When a Cl atom (in Cl3OW; bonded to W, and to Ru of the surface; one of 2 alike) of reacted WOCl4 (split into Cl3OW (on O and Ru) and Cl (on Ru)) on Ru(0001) with one hcp-bound O atom per four top-layer Ru atoms (2×2 periodicity) (coverage 0.99 per nm²) is calculated with PBEsol ΔSCF on r2SCAN+rVV10 geometries (remark: not checked against measurements; other products may be lower), the Cl 2p3/2 core-level shift (CLS) from Cl bound to W in gas-phase WOCl4 after conversion to the vacuum scale by adding the adsorbate-free surface's work function is -2.06 eV.

When a Cl atom (bonded to H, and to Al of the surface; donating an H bond to F) of intact adsorbed HCl on amorphous Al2O3 with 7.2 F per nm² (coverage 0.90 per nm²) is calculated with r2SCAN ΔSCF on r2SCAN+rVV10 geometries (remark: not checked against measurements; one small patch, and a learned potential made the glass; the surface is metastable, as it has a lower form; a bond of the surface opens), the Cl 2p3/2 core-level shift (CLS) from the line of Cl bound to H in gas-phase HCl is -0.29 eV, the Cl 2p3/2 initial-state shift vs. H-bound Cl in HCl(g) is 1.26 eV and the core-hole screening part of the Cl 2p3/2 CLS relative to Cl bonded to H in an isolated HCl molecule is -1.55 eV.